Computed values

When trigonal Ti3Se4Te2 (space group P3m1) (on the lattice of Hf3Se4Te2) is calculated with optPBE-vdW (remark: doubtful: the average over energy may be far from the value at the Fermi level itself, and can even change the other way), the near-Fermi-level density of states (DOS, window half-width ≈ 0.2 eV) is 0.460 states/eV per atom.
We ran HSE06+D3(BJ) on hexagonal titanium diselenide (space group P63mc) (-1.6% biaxial strain in the (0001) plane) and found that its near-Fermi-level density of states (DOS, window half-width ≈ 0.2 eV) is 0.222 states/eV per atom, its strain energy is 5.117 meV/atom and its average in-plane normal stress (+ tensile, − compressive) is -2.688 GPa.
When monoclinic Ba2N2H (space group C2/c) (+2% biaxial strain in the (001) plane, other dimensions held) is calculated with DFT (PBEsol), the near-Fermi-level density of states (DOS, window half-width ≈ 0.2 eV) is 0.430 states/eV per atom, the strain energy is 3.323 meV/atom and the average in-plane normal stress (+ tensile, − compressive) is 1.242 GPa.
We ran hybrid DFT (HSE06) on tetragonal PtRh2Cu (space group I-4m2) and found that its near-Fermi-level density of states (DOS, window half-width ≈ 0.2 eV) is 0.529 states/eV per atom and its average v_F is 4.711 10⁵ m/s.
We ran r²SCAN+SOC on hexagonal Pt5W (space group P-62m) (at 1.5 GPa) and found that its near-Fermi-level density of states (DOS, window half-width ≈ 0.2 eV) is 0.991 states/eV per atom.
When tetragonal VZr2C2N (space group I4/mmm) is calculated with BEEF-vdW, the near-Fermi-level density of states (DOS, window half-width ≈ 0.2 eV) is 0.468 states/eV per atom, the spin polarization P close to the Fermi level is 46.74 % and the max. atomic spin moment m_s is 1.136 Bohr magnetons.
We ran WC on gamma'-molybdenum monocarbide (space group P63/mmc) (at 12 GPa) and found that its near-Fermi-level density of states (DOS, window half-width ≈ 0.2 eV) is 0.345 states/eV per atom.
We ran hybrid DFT (HSE06) on monoclinic Ru5Ge (space group P2/m) (+2% uniaxial strain along [010], other dimensions held) and found that its near-Fermi-level density of states (DOS, window half-width ≈ 0.2 eV) is 0.716 states/eV per atom, its strain energy is 7.059 meV/atom and its uniaxial normal stress (compression negative) is 8.253 GPa.
We ran DFT (PBEsol) on Pb3Ge2Si (space group P3m1) (on the lattice of Sn3Ge2Si) and found that its near-Fermi-level density of states (DOS, window half-width ≈ 0.2 eV) is 0.103 states/eV per atom.
When orthorhombic VTaB4 (space group Immm) is calculated with DFT-LDA, the near-Fermi-level density of states (DOS, window half-width ≈ 0.2 eV) is 0.396 states/eV per atom.
When Sc2MoZn5 (space group I4mm) is calculated with DFT (PBEsol), the near-Fermi-level density of states (DOS, window half-width ≈ 0.2 eV) is 0.747 states/eV per atom, the modulus of rigidity (Hill average) is 28.36 GPa, the Young's modulus (Voigt–Reuss–Hill average) is 78.12 GPa, the stiffness matrix element C11 is 119.6 GPa, the stiffness matrix element C12 is 104.8 GPa and the stiffness matrix element C13 is 91.80 GPa.
When orthorhombic SnNi (space group Pmmn) is calculated with hybrid DFT (HSE06), the near-Fermi-level density of states (DOS, window half-width ≈ 0.2 eV) is 0.275 states/eV per atom and the average v_F is 8.048 10⁵ m/s.